DFT results

alpha-Al$_2$O$_3$ [#167], substitutional technetium impurity at the aluminum site, most stable geometry for each charge state by DFT-r2SCAN (remark: the supercell may bias an open shell's anisotropy; not checked against measurements) → change in formation energy per unit tensile biaxial strain in the (001) plane for charge state -1 with the Fermi level at the valence band maximum -320 meV/%, strain derivative of the defect formation energy under uniaxial tension along [100], charge state -1, Fermi level at the VBM -113 meV/%
o-HfO$_2$ [#29], complex formed by a substitutional aluminum impurity at the hafnium site and a substitutional titanium impurity at the hafnium site, most stable geometry for each charge state by DD-r²SCAN (remark: the pair may not be bound; the supercell may bias an open shell's anisotropy; not checked against measurements) → change in formation energy per unit tensile biaxial strain in the (001) plane for charge state -3 with the Fermi level at the valence band maximum -75 meV/%, strain derivative of the defect formation energy under uniaxial tension along [100], charge state -3, Fermi level at the VBM -2 meV/%